| formula | symmetry | case | method | remark | result | measured |
|---|---|---|---|---|---|---|
| ScIn₃ | I4/mmm | - | HSEsol | - | N(E) within ~0.2 eV of EF 0.454 states/eV per atom; mean Fermi velocity ⟨vF⟩ 8.369 10⁵ m/s | - |
| Ta4WMoRu2 | Amm2 | - | HSE12s+SOC | - | N(E) within ~0.2 eV of EF 0.207 states/eV per atom | - |
| ordered Mg₀.₇₅Cd₀.₂₅ | Fm-3m | - | r²SCAN | - | N(E) within ~0.2 eV of EF 0.360 states/eV per atom; mean Fermi velocity ⟨vF⟩ 11.09 10⁵ m/s | - |
| HgHfPd | P4/nmm | on the lattice of MgHfPd | HSEsol | - | N(E) within ~0.2 eV of EF 0.427 states/eV per atom | - |
| MgCuZn | Pm | - | HSE06 | - | N(E) within ~0.2 eV of EF 0.194 states/eV per atom | - |
| LaScOs | P4/nmm | - | MS-B86bl | - | N(E) within ~0.2 eV of EF 0.731 states/eV per atom | - |
| CaZrCu₂ | P4/mmm | - | r²SCAN+rVV10 | - | N(E) within ~0.2 eV of EF 0.881 states/eV per atom | - |
| Au₃Pd | P6₃/mmc | - | r²SCAN+rVV10 | - | N(E) within ~0.2 eV of EF 0.293 states/eV per atom | - |
| ScSnTe | P4/nmm | - | TM | - | N(E) within ~0.2 eV of EF 0.488 states/eV per atom | - |
| La₄Ag₃Zn | P4/mmm | at 2 GPa | revTPSS | - | N(E) within ~0.2 eV of EF 1.063 states/eV per atom | - |
| Nb2Pt | I4/mcm | at 9 GPa | WC | - | N(E) within ~0.2 eV of EF 0.952 states/eV per atom | - |
| Ca₃MgO | Pm-3m | on the lattice of Ba3MgO | WC | - | N(E) within ~0.2 eV of EF 0.600 states/eV per atom | - |
| Mg₂LaZn₄ | I4/mmm | - | r²SCAN | - | N(E) within ~0.2 eV of EF 0.397 states/eV per atom | - |
| MnAl | Pm-3m | -0.8% biaxial strain in the (110) plane | LDA | - | N(E) within ~0.2 eV of EF 1.089 states/eV per atom; mean Fermi velocity ⟨vF⟩ 2.698 10⁵ m/s; spin polarisation near the Fermi level -82.23 %; largest local magnetic moment (spin contribution) 1.746 Bohr magnetons; avg. in-plane stress (+ = tension) -2.814 GPa | unstrained MnAl (τ, P4/mmm): ordered moment = 1.94 μB (for Mn) |
| Ta₅W₃ | P4/mmm | - | r²SCAN | - | N(E) within ~0.2 eV of EF 0.867 states/eV per atom | - |
| PdB | Cmcm | - | r²SCAN | - | N(E) within ~0.2 eV of EF 0.350 states/eV per atom; mean Fermi velocity ⟨vF⟩ 5.783 10⁵ m/s | - |
| CoAgCu₃ | R3m | - | TASK | - | N(E) within ~0.2 eV of EF 0.407 states/eV per atom; spin polarisation near the Fermi level -36.53 %; largest local magnetic moment (spin contribution) 2.014 Bohr magnetons | - |
| Ba₂RuAgC | P4/mmm | - | rSCAN | doubtful | N(E) within ~0.2 eV of EF 0.555 states/eV per atom | - |
| VO₂ | Fm-3m | - | LDA+U | - | N(E) within ~0.2 eV of EF 0.601 states/eV per atom; mean Fermi velocity ⟨vF⟩ 1.959 10⁵ m/s; spin polarisation near the Fermi level 91.96 %; largest local magnetic moment (spin contribution) 1.260 Bohr magnetons | - |
| Ca₂CuNi₂ | Immm | - | PBEsol | - | N(E) within ~0.2 eV of EF 0.499 states/eV per atom; Voigt–Reuss–Hill shear modulus 34.15 GPa; polycrystalline Young's modulus (Hill) 88.50 GPa; intraband plasma frequency ωp (isotropic average) 3.874 eV; product of resistivity and electron mean free path, averaged over directions 15.81 10⁻¹⁶ Ω m²; isotropic Poisson ratio (VRH) 0.295 | - |
| Ti₃MoC₂N₂ | P4mm | - | MS1 | - | N(E) within ~0.2 eV of EF 0.413 states/eV per atom | - |
| Ta₂CoIr₃ | R-3m | - | HSE06 | - | N(E) within ~0.2 eV of EF 0.940 states/eV per atom | - |
| BaMgGe | P4/nmm | - | HISS | - | N(E) within ~0.2 eV of EF 0.063 states/eV per atom | - |
| epsilon-Cu₃Sn | Pmmn | - | optB86b-vdW | - | N(E) within ~0.2 eV of EF 0.263 states/eV per atom | - |